First-principles data

Na3Mg2NpS6 (C2/m); r2SCAN meta-GGA; mean Bader charge (Na): 0.86 e; mean Bader charge (Mg): 1.71 e; mean Bader charge (Np): 2.07 e; mean Bader charge (S): -1.35 e